First-principles data

- alpha-quartz SiO2 (space group P3221, No. 154), point defect Ag(i), charge +2, spin 1/2, about C2 symmetry, nucleus: O with 2 Si at 1.57 to 1.63 Å, 4.16 Å from the atom with the most spin, mean of 2 alike: DFT-HSE06 ¹⁷O A-tensor eigenvalue of smallest magnitude 0.80 MHz, intermediate-magnitude principal value of the ¹⁷O hyperfine tensor 1.08 MHz, oxygen-17 hyperfine interaction tensor eigenvalue farthest from zero -3.94 MHz, core correction A_1c to the ¹⁷O Fermi-contact hyperfine coupling 1.34 MHz
- HfZrO4 (space group Pc, No. 7), point defect La(Zr), polar orthorhombic phase, Hf and Zr in alternate (001) planes, charge +2, spin 3/2, about C1 symmetry, nucleus: O with 2 Hf at 2.09 to 2.32 Å, 1 Zr at 2.26 Å and 1 O at 2.29 Å, 2.81 Å from the atom with the most spin: DFT-HSE06 (remark: a lower, rearranged state exists; the ground state is unsure; the defect's images may have set the spin's place) ¹⁷O A-tensor eigenvalue of smallest magnitude 13.1 MHz, intermediate-magnitude principal value of the ¹⁷O hyperfine tensor 13.8 MHz, oxygen-17 hyperfine interaction tensor eigenvalue farthest from zero -77.1 MHz, core correction A_1c to the ¹⁷O Fermi-contact hyperfine coupling 26.0 MHz
- rock-salt MgO, H(i)–H(i) center, charge -1, spin 1/2, about D2h symmetry, nucleus: O with 4 Mg at 1.90 to 2.04 Å and 2 H at 2.02 Å, 2.02 Å from the atom with the most spin, mean of 2 alike: DFT-HSE06 (remark: this charge is never the stable one) ¹⁷O A-tensor eigenvalue of smallest magnitude -7.80 MHz, intermediate-magnitude principal value of the ¹⁷O hyperfine tensor 10.9 MHz, oxygen-17 hyperfine interaction tensor eigenvalue farthest from zero 11.1 MHz, core correction A_1c to the ¹⁷O Fermi-contact hyperfine coupling 4.64 MHz
- InGaZnO4 (space group P2/m), N on O's site next to a vacancy of Zn, Ga and Zn ordered in rows, charge -2, spin 1/2, on the O site with 2 Ga and 2 Zn at a mean 2.03 Å, about Cs symmetry, nucleus: O with 2 Ga at 1.81 to 1.97 Å and 1 Zn at 1.91 Å, 2.84 Å from the atom with the most spin, mean of 2 alike: DFT-HSE06 ¹⁷O A-tensor eigenvalue of smallest magnitude -6.45 MHz, intermediate-magnitude principal value of the ¹⁷O hyperfine tensor -6.65 MHz, oxygen-17 hyperfine interaction tensor eigenvalue farthest from zero -16.9 MHz, core correction A_1c to the ¹⁷O Fermi-contact hyperfine coupling 2.43 MHz